Calculated properties

- Ag$_5$Pd$_6$Sn (P2/m), neutral Ag on the Pd site (next to 6 Ag, 4 Pd and 2 Sn), 24-atom cell, chemical potentials of the pure elements: GAM (remark: doubtful: it includes the strain energy of another functional's geometry) formation enthalpy 0.70 eV